Calculated properties

With transition-state theory on r2SCAN+rVV10, we obtain for the reaction Mg-O + HF → Mg-F + H-O of one molecule with one Mg-O bond in amorphous MgAl2O4 (at one 2.01 Å bond picked for a low transition state, with the attacked Mg bonded to 5 O, and the leaving O to 2 Al and 1 Mg at angles of 98° and 151° to the bond) (remark: not checked against measurements; a learned potential made the glass; other bonds change too; may be several orders of magnitude too high; the search is unsure in glasses with a metal; the attacked bond doesn't fully break; no tunnelling or back reaction) a decadic logarithm of the rate in s⁻¹, normalised per bond, with the dissolved molecules in equilibrium with 1 bar of gas at 25 °C of 10.5.
With transition-state theory on r2SCAN+rVV10, we obtain for the reaction Ti-O + H2 → Ti-H + H-O of one molecule with one Ti-O bond in amorphous SrTiO3 (at one 1.98 Å bond picked for a low transition state, with the attacked Ti bonded to 5 O, and the leaving O to 3 Ti and 1 Sr at angles of 96°, 107° and 156° to the bond) (remark: not checked against measurements; a learned potential made the glass; other bonds change too; the search is unsure in glasses with a metal; reducing the cations instead may be far more favourable; the attacked bond doesn't fully break; no tunnelling or back reaction) a decadic logarithm of the rate in s⁻¹, normalised per bond, with the dissolved molecules in equilibrium with 1 bar of gas at 400 °C of 0.6 and a decadic logarithm of the rate in s⁻¹, normalised per bond, with the dissolved molecules in equilibrium with 1 bar of gas at 900 °C of 3.1.
Calculations on the reaction Si-O + H2O → Si-OH + H-O of one molecule with one Si-O bond in glassy TiSi₂O₆ (at a typical Si–O–Si linkage of 134°, breaking bond 1.61 Å, target Si bonded to 4 O, leaving O to 2 Si) with transition-state theory on r2SCAN+rVV10 (remark: not checked against measurements; a learned potential made the glass; other bonds change too; the search is unsure in glasses with a metal; rough, as the saddle's unstable mode wasn't resolved; the attacked bond doesn't fully break; counted from a lower form of the glass; no tunnelling or back reaction) yield a decadic logarithm of the rate in s⁻¹, normalised per bond, with the dissolved molecules in equilibrium with 1 bar of gas at 400 °C of -5.3 and a decadic logarithm of the rate in s⁻¹, normalised per bond, with the dissolved molecules in equilibrium with 1 bar of gas at 900 °C of -1.0.
Calculations on the reaction Zr-O + NH3 → Zr-NH2 + H-O of one molecule with one Zr-O bond in glassy ZrSiO₄ (reaction at one typical 2.24 Å bond, where the attacked Zr has 6 O ligands and the departing O binds 1 Si and 2 Zr at 106° and 129° to that bond) with transition-state theory on r2SCAN+rVV10 (remark: not checked against measurements; a learned potential made the glass; other bonds change too; may be several orders of magnitude too high; the search is unsure in glasses with a metal; the attacked bond doesn't fully break; no tunnelling or back reaction) yield a decadic logarithm of the rate in s⁻¹, normalised per bond, with the dissolved molecules in equilibrium with 1 bar of gas at 25 °C of -47.3.